According to r²SCAN molecular dynamics, the recoil ejection of GeCl from the surface of initially clean asymmetric-dimer Ge(100)-p(2×2) with Cl added to a coverage of 3.1 × 10¹⁴ atoms/cm² (6.1 eV center-of-mass recoil of GeCl along the outward normal, with its Ge atom 2.03 Å below the highest atom and 3 Ge-Ge bonds to the substrate, cell area 1.28 nm², T = 0 K, one trajectory) has a net rise of the GeCl over the first 16.24 fs of 0.52 angstrom, a net rise of the GeCl over the first 33.82 fs of 1.03 angstrom, a net rise of the GeCl over the first 57.56 fs of 1.57 angstrom, a net rise of the GeCl over the first 82.61 fs of 2.06 angstrom, a net rise of the GeCl over the first 109.41 fs of 2.52 angstrom and a net rise of the GeCl over the first 145.13 fs of 3.04 angstrom.